r²SCAN predicts that monoclinic GaAlS$_2$Se [#8] (ε_[010] = +1.2%, uniaxial) has a distance from S to its farthest first-shell neighbor of 2.328 Å and a mean transverse strain ε$_{trans}$ of -0.235 %.
HISS+SOC predicts that Mo2N [R-3m] (at 8 GPa) has an average DOS within approximately ±0.2 eV of the Fermi level of 0.381 states/eV per atom and a ⟨v$_F$⟩ of 4.961 10⁵ m/s.
r2SCAN+SOC gives tetragonal LaPtGe$_3$ [#107] (+3% strain along the [001] axis, no transverse cell relaxation) a calculated energy band gap of 0.00 eV.
vdW-DF2 gives AuBS2 [I-42d] a lowest zone-center optical phonon frequency (negative if imaginary) of -27.25 cm^-1.
r²SCAN predicts that monoclinic Ti$_6$Al$_2$InN$_3$ [#12] has a density of 5.086 g/cm3, a mean NN distance of 2.278 Å, a lattice parameter a of 5.195 Å, a lattice parameter b of 8.999 Å, a c lattice constant of 7.168 Å and a conventional unit-cell parameter β of 104.0 deg.
r²SCAN predicts that monoclinic Sc$_2$SeS$_2$ [#6] has a ⟨ε$_∞$⟩ of 6.936 and a mean long-wavelength refractive index of 2.634.
r2SCAN-L predicts that orthorhombic ErSBr [#59] has a harmonic mean of the directional hole effective masses of 0.499 m0 and a largest single-site spin moment (m$_{max}$) of 2.841 μ_B.
GGA-PBEsol predicts that orthorhombic Ag$_2$HgSiS$_4$ [#31] has a formation enthalpy of -0.37 eV per atom.
HSE predicts that tetragonal MgZrRh [#129] has a volume per atom of 18.1 Å³ per atom.
HSE predicts that Ba2Pd2TeSe [C2/m] has a calculated energy band gap of 0.55 eV.
HSE predicts that tetragonal TaAu [#129] (ε_[100] = +2.4%, uniaxial) has a lowest zone-center optical phonon frequency (negative if imaginary) of 39.48 cm^-1.
r²SCAN gives monoclinic Na$_2$LiLu$_3$S$_6$ [#12] a density of 5.089 g/cm3, a mean NN distance of 2.713 Å, a lattice parameter a of 6.700 Å, a lattice parameter b of 11.60 Å, a c lattice constant of 6.839 Å and a conventional unit-cell parameter β of 109.0 deg.
RS-DDH gives triclinic BaSrB$_2$Se$_5$ [#1] (lattice fixed to that of BaSrB$_2$S$_5$) a calculated direct gap E$_g$,dir of 3.127 eV.
LDA gives orthorhombic ScGaAlN$_3$ [#44] a bulk modulus of 239 GPa.
HSE predicts that orthorhombic NbMoRuPt [#40] has a calculated energy band gap of 0.00 eV.
LDA gives orthorhombic FePtNi$_2$ [#22] an average DOS within approximately ±0.4 eV of the Fermi level of 1.121 states/eV per atom, a spin polarization around the Fermi energy of -35.76 % and a largest single-site spin moment (m$_{max}$) of 2.902 μ_B.
vdW-DF3-opt1 gives hexagonal PtGeSi [#189] a volume per atom of 16.5 Å³ per atom.
WC gives hexagonal CsNbS$_2$ [#187] (remark: doubtful: the gap is so narrow that the bands may be crossed or inverted) a calculated energy band gap of 0.07 eV.
r2SCAN+SOC predicts that tetragonal HfTi$_4$ZrN$_6$ [#123] has an average DOS within approximately ±0.4 eV of the Fermi level of 0.377 states/eV per atom.
HSE gives cubic HfZrMoAu [#216] a single-crystal elastic constant C44 of 66.79 GPa, a Poisson's ratio (Hill) of 0.338, a longitudinal acoustic velocity (polycrystalline average) of 4.404 km s⁻¹, an isotropic aggregate V$_S$ of 2.177 km s⁻¹ and a Debye temperature Θ$_D$ from the average sound velocity of 273.8 K.
WC gives tetragonal Tl$_4$Cu$_3$AgS$_4$ [#121] (remark: doubtful: it includes the strain energy of another functional's geometry) a formation enthalpy of -0.22 eV per atom.
GGA-PBEsol predicts that TaW3N4 [Cmm2] has an average DOS within approximately ±0.2 eV of the Fermi level of 0.444 states/eV per atom, a Hill-averaged shear modulus G$_H$ of 193.9 GPa, an E$_{VRH}$ of 499.8 GPa, a Poisson's ratio (Hill) of 0.289, a longitudinal acoustic velocity (polycrystalline average) of 6.376 km s⁻¹ and an isotropic aggregate V$_S$ of 3.475 km s⁻¹.
GFN1-xTB (tight binding) predicts that InGa2P2As [I-4m2] has a single-crystal elastic constant C44 of 42.36 GPa, a Poisson's ratio (Hill) of 0.296, an empirically estimated Vickers hardness of 4.965 GPa, a longitudinal acoustic velocity (polycrystalline average) of 4.979 km s⁻¹, an isotropic aggregate V$_S$ of 2.680 km s⁻¹ and a Debye temperature Θ$_D$ from the average sound velocity of 310.4 K.
r²SCAN predicts that tetragonal RuCd$_2$ [#123] (remark: doubtful: the cells may be in different spin or electronic states, so their differences needn't come from the stated change) has an average DOS within approximately ±0.2 eV of the Fermi level of 0.549 states/eV per atom and a ⟨v$_F$⟩ of 5.323 10⁵ m/s.